Calculated properties

Crystal & Symmetry & Functional & Plasma frequency ω$_p$ [eV] & Fermi-surface rms average of v$_F$ [×10⁵ m/s] & Resistivity–mean free path product (ρλ) [×10⁻¹⁶ Ω m²] & ω$_p$,min [eV] & Largest principal value of ω$_p$ [eV] & ρλ along the most favorable axis [×10⁻¹⁶ Ω m²] \\
\hline
ZrNiAl$_5$ & P4/mmm, no. 123 & DFT-r2SCAN & 4.74 & 6.64 & 16.3 & 3.13 & 5.37 & 13.3 \\